Computed values

Within ωB97M-V//ωB97X-D3(BJ), the gas-phase dissociation ZnEt(nPr)⁺ → Zn(nPr) + C2H5⁺ (remark: not checked against measurements) is found to have an E_diss at 0 K of 2.68 eV.
Within ωB97M(2)//PBE0-D3(BJ), the gas-phase reaction La(NMe2)3 + NH3 → La(NH2)(NMe2)2 + HNMe2 (remark: not checked against measurements) is found to have a 298 K reaction enthalpy of 2.7 kJ/mol.
Within rev-vdW-DF2, EtCpH adsorbed on Ni-terminated δ-Ni2Si(100) (axes b < a < c) (EtCpH: 1-ethylcyclopentadiene) is found to have a shortest C-Ni distance (adsorbate C, surface Ni) of 2.08 angstrom and a longest carbon-carbon bond length in the adsorbate of 1.53 angstrom.
An O atom (bonded to 2 Ga and 1 Zn; 3.11 Å from the defect) at an O vacancy (charge 0; the missing O was bonded to 3 Ga; nearest metals Ga at 1.4 Å, Ga at 1.6 Å, Ga at 3.3 Å, Zn at 3.3 Å and Zn at 3.3 Å) in amorphous In-Ga-Zn oxide (In:Ga:Zn = 1:3:2) was studied in r²SCAN (remark: not checked against measurements; a learned potential made the glass; with the core hole its sign may differ), where its O 1s XPS binding energy shift (initial-state approximation) referenced to the mean of all O sites in the defect-free film equals -0.13 eV and its O 1s binding energy shift without final-state effects, relative to the same atom in the absence of the defect equals 0.01 eV.
The F_{O} defect in alpha-Al2O3 in R-3c, #167 was studied in r²SCAN with HSE06 band edges (remark: a charge may not be stable; the host's gap may be too narrow; the carriers probably lie mostly on the host's atoms; this method missed its lab check), where its E(+1/−1) - E_VBM equals 7.67 eV and its E_CBM - E(+1/−1) equals 0.44 eV.
Within HSE06 on r²SCAN+rVV10 geometries, Hf0.5Zr0.5O2:Ga (Pca2₁, 12.5% cation-site substitution, 3.12% of O sites vacant for charge balance) (fully relaxed, one Hf14Zr14Ga4O62 SQS, lowest unconstrained polarization switching pathway found for 32 f.u.) (remark: not checked against measurements) is found to have an activation barrier for ferroelectric switching of 71.8 meV per formula unit.
tetragonal (P42/nmc) HfO2 with In on 3.12% of the cation sites and Ta on 3.12% of the cation sites (stress-free, one quasi-random Hf30InTaO64 cell) was studied in HSE06 on r²SCAN+rVV10 geometries (remark: the same calculation in r2SCAN+rVV10 missed its lab check), where its energy referenced to the polar Pca21 structure equals 72.4 meV per formula unit.
Within harmonic transition-state theory on RPBE//rev-vdW-DF2, the elementary step TaBr5* + SiH3* → TaBr4* + SiH3Br* on Si-terminated TaSi2(10-12) (remark: a lower path, on which other bonds change too, may exist; the barrier may be far too high, as the path may not begin at the reactant's lowest pose; only an estimate, as no saddle converged) is found to have a log10 of the forward rate constant in s⁻¹ at 200 °C, per site at unit coverages of -2.7, a log10 of the forward rate constant in s⁻¹ at 300 °C, per site at unit coverages of 0.0, a log10 of the forward rate constant in s⁻¹ at 400 °C, per site at unit coverages of 2.0 and a log10 of the backward rate constant in site⁻¹ s⁻¹ at 300 °C and unit coverages of -1.9.
Within B2GP-PLYP-D3(BJ)//ωB97X-D3(BJ), the gas-phase dissociation AlMe3(CO) → AlMe2(CO) + CH3 (remark: not checked against measurements) is found to have a bond dissociation energy D_0 of 2.99 eV.
A Ga atom (neighbours O at 1.87, 1.88, 1.89 and 2.28 Å; H at 1.69 Å; nearest metal Ga at 2.83 Å; 1.69 Å from the defect) at an O vacancy holding one H (charge 0; as H on metal; the missing O was bonded to 3 Ga; nearest metals Ga at 1.7 Å, Ga at 2.0 Å, Ga at 2.2 Å, Ga at 3.0 Å and Ga at 3.4 Å) in amorphous Ga2O3 was studied in r²SCAN (remark: a learned potential made the glass; this form is never the stable one in HSE06), where its s contribution to the local spin moment in the PAW sphere equals 0.039 electrons, its p-projected spin density integrated over the atomic PAW sphere equals 0.038 electrons and its d component of the site-projected spin magnetisation (PAW sphere) equals 0.009 electrons.
Diffusion of silicon-site tellurium via silicon vacancies in 4H-SiC (path: the lowest for long-range travel within one plane, charge +1) was studied in HSE (remark: a rival form or path lies close; not checked against measurements), where its migration volume ΔV_m = ∂E_m/∂P equals 12.1 Å³.
Within ωB97M-V//PBE0-D3(BJ), the gas-phase reaction SiF3(NHEt) → SiF3 + NHEt (remark: not checked against measurements) is found to have a bond dissociation energy at 298 K (as an enthalpy) of 473.6 kJ/mol, a ΔG_r at 298 K and 1 bar of 423 kJ/mol, a ΔG_r at 500 K and 1 bar of 386 kJ/mol and a ΔG_r at 700 K and 1 bar of 350 kJ/mol.
Within r²SCAN+rVV10//rev-vdW-DF2, Al/Co-terminated CoAl(110) with adsorbed AlFI2 (remark: the same calculation in rev-vdW-DF2 missed its lab check; an adsorbate has partly split; some starts fell apart, so it may be short-lived; the slab's lower magnetic state isn't used) is found to have an adsorption energy E_ads (negative = bound) of -3.89 eV and a formation energy referenced to solid Al and gas-phase HF, HI and H2 of -7.04 eV.
Within LC-ωPBE-D3(BJ)/SMD//B3LYP-D4, the aqueous-phase reaction of F⁻ with Si(GeH3)F2-H (SiGe cluster model) that breaks the Si-H bond (1 M etchant, 3 more waters treated explicitly, associative channel) (remark: this method missed its lab check; the change with temperature is unreliable) is found to have a log10 of the per-bond transition state theory rate in s⁻¹ at 80 °C in 1 M etchant of -0.3.
regular Si–Si pair bond in the near-interface region of Si4O5N2 on Si(001) (1.0 Å into the Si from interface 1, total charge 0, reaction: Si-Si + HF → Si-F + H-Si) was studied in r²SCAN (remark: one path at one site in one model; not checked against measurements), where its forward reaction barrier equals 1.32 eV, its backward barrier equals 1.88 eV and its total-energy change from initial to final state equals -0.56 eV.
Within GGA-PBEsol, Si at the Σ17 (530)[001] symmetric tilt grain boundary in bcc Mo (one solute atom per 0.87 nm²) (remark: only its sign in r2SCAN was checked against measurements) is found to have a solute-induced change in the work of separation per solute atom in the Rice-Wang model, solute staying where cleavage leaves it (negative = embrittling) of -0.90 eV.